surface reaction SiCl₄* → SiCl₃* + Cl* over Si-terminated NiSi₂(111) with a preadsorbed Cl density of 8.7 per nm², 1.15 nm² cell | rev-vdW-DF2 (remark: the barrier may be too high, as the path starts above the reactants' lowest state; the surface itself rearranges; the layer rearranges into a higher form than its reference, and a lower one may exist; the barrier may be too low, as DFT didn't follow the whole path) | d(Si–Cl) at the transition state for the bond being cleaved 2.93 Å | magnitude of the imaginary frequency at the transition state in the rigid-slab approximation 46 cm-1 | Bader charge on the adsorbate in the transition state (net) -0.59 e | ΔE_ZPE‡ for the forward reaction -0.04 eV
Cl loss from SiClN(C(CH₃)(NCH₃))(CH₃)* to give SiN(C(CH₃)(NCH₃))(CH₃)* + Cl* on the Co/Si-terminated (110) facet of CoSi₂ | rev-vdW-DF2 (remark: the saddle is mainly another motion than the bond's breaking) | d(Si–Cl) at the transition state for the bond being cleaved 3.31 Å | magnitude of the imaginary frequency at the transition state in the rigid-slab approximation 41 cm-1 | Bader charge on the adsorbate in the transition state (net) -1.38 e | ΔE_ZPE‡ for the forward reaction -0.03 eV
Cl elimination from cyclo[CH(SiCl₂)CHCHCHCH]* to cyclo[CH(SiCl)CHCHCHCH]* + Cl* on C49-TiSi₂(021) with Si termination (axes a < c < b) | rev-vdW-DF2 | d(Si–Cl) at the transition state for the bond being cleaved 2.57 Å | magnitude of the imaginary frequency at the transition state in the rigid-slab approximation 137 cm-1 | Bader charge on the adsorbate in the transition state (net) -1.53 e | ΔE_ZPE‡ for the forward reaction -0.02 eV
reaction SiCl₄* → SiCl₃* + Cl* on Ni-terminated δ-Ni₂Si(100) (axes b < a < c) precovered with 13.4 Si per nm², 1.05 nm² cell | rev-vdW-DF2 (remark: the saddle is mainly another motion than the bond's breaking) | d(Si–Cl) at the transition state for the bond being cleaved 2.15 Å | magnitude of the imaginary frequency at the transition state in the rigid-slab approximation 50 cm-1 | Bader charge on the adsorbate in the transition state (net) -0.32 e | ΔE_ZPE‡ for the forward reaction -0.02 eV
reaction cyclo[C(CH₃)(SiCl₂)CHCHCHCH]* → cyclo[C(CH₃)(SiCl)CHCHCHCH]* + Cl* on Si-terminated HfSi(210) (axes b < c < a) | rev-vdW-DF2 | d(Si–Cl) at the transition state for the bond being cleaved 2.67 Å | magnitude of the imaginary frequency at the transition state in the rigid-slab approximation 100 cm-1 | Bader charge on the adsorbate in the transition state (net) -0.94 e | ΔE_ZPE‡ for the forward reaction 0.00 eV
dissociation of adsorbed SiCl₂CH₃ into SiClCH₃* and Cl* on Si-terminated Mo₅Si₃(110) | rev-vdW-DF2 | d(Si–Cl) at the transition state for the bond being cleaved 2.28 Å | magnitude of the imaginary frequency at the transition state in the rigid-slab approximation 8 cm-1 | Bader charge on the adsorbate in the transition state (net) -0.35 e | ΔE_ZPE‡ for the forward reaction -0.02 eV